DFT results

DFT (r2SCAN) run on HgCsBrICl (space group P2_1/m, no. 11) (remark: doubtful: the cell and its end members may not have kept one structure) finished: ΔE_mix vs. P21/m CsHgBrI2 and P21/m CsHgBrCl2 = 1.459 meV per atom